We ran PBE+U on Ag₂Ni₆LiF₁₈ (No. 150) and found that its net magnetic moment μ is 0.11 μ_B/atom.
When Ba₂FeTaO₆ (barium iron tantalate) (No. 123) is calculated with r2SCAN (remark: not the ground state), the net magnetic moment μ is 0.47 μ_B/atom.